Simulation summary

With DFT-r2SCAN, we obtain for the (100) tetragonal Al2MoO6 surface [P42/mnm, No. 136] (3 O termination above Al2Mo, from the bulk band edges) a conduction band minimum below the vacuum level of 6.95 eV.

Calculations on a Cr substitutional on Ti in tetragonal Ba3TiS5 [I4/mcm, No. 140] (in the growth environment that most promotes this defect) with r2SCAN+rVV10 with HSE06 band edges yield a formation energy at the VBM for charge state +2 of 0.15 eV, a formation energy at the VBM for charge state +1 of -0.07 eV, a formation energy at the VBM for charge state 0 of 0.14 eV, a formation energy at the VBM for charge state -1 of 1.49 eV and a formation energy at the VBM for charge state -2 of 3.66 eV.

Calculations on the (110) surface of C6H12Cl2GeSe2 [Cmc21] (ending in H over Ge, from the bulk band edges) with r2SCAN+rVV10 yield an IP of 4.84 eV.

Calculations on the (111) CsCl-type thorium monotelluride surface (Te termination above Th) with r2SCAN+rVV10 yield an electron work function of 4.03 eV.

Calculations on the (110) tetragonal Er5Au2Sb surface [I4/mcm, No. 140] (Er2Sb2 termination above 2 Er and, on the other side, 2 Er termination above Au) with DFT-r2SCAN yield an average surface formation energy of 1.22 J/m2 and an average of the principal surface stresses (mean of both faces, tension positive) of 1.5 N/m.

With r2SCAN+rVV10 with HSE06 band edges, we obtain for Tb on Te's site in Te2SO7 [Pmn21] (in the growth that favours it most) a formation energy with the Fermi level at midgap of 0.57 eV.

With DFT-HSE06, we obtain for a (201) slab of tetragonal CuO (copper(II) oxide) [P42/mmc, No. 131] (Cu termination above O, from the bulk band edges) a conduction band minimum below the vacuum level of 4.00 eV.

With DFT-HSE06, we obtain for the (010) surface of C10H12Br4N2Pb [C2/m] (ending in 2 H over 2 C, C2H2, 2 C and N2H2Br2, from the bulk band edges) an IP of 4.23 eV.

With DFT-r2SCAN, we obtain for a vacancy–vacancy defect pair (V(O)–V(Zr)) in monoclinic zirconium oxide [P21/c, No. 14] a triple acceptor level (2-/3-) above Ev of 4.13 eV.

Calculations on a Ni substitutional on Ga in monoclinic Ga4TiO8 [C2/m, No. 12] (Wyckoff position 4i (0.24, 0, 0.64)) with r2SCAN with HSE06 band edges (remark: further charges may be stable) yield a donor level (+/0) above Ev of 1.71 eV, a donor level (+/0) below Ec of 2.55 eV, an acceptor level (0/-) above Ev of 2.04 eV and an acceptor level (0/-) below Ec of 2.22 eV.

With DFT-HSE06, we obtain for the (001) triclinic C6H3B3F9K3 surface [P-1, No. 2] (F termination above F and B, from the bulk band edges) a conduction band minimum below the vacuum level of 1.56 eV.

Calculations on a Zr substitutional on La in monoclinic LaTa3O9 [C2/m, No. 12] (in the growth environment that most promotes this defect) with r2SCAN with HSE06 band edges yield a formation energy at the VBM for charge state +1 of -1.78 eV and a formation energy at the VBM for charge state 0 of 2.01 eV.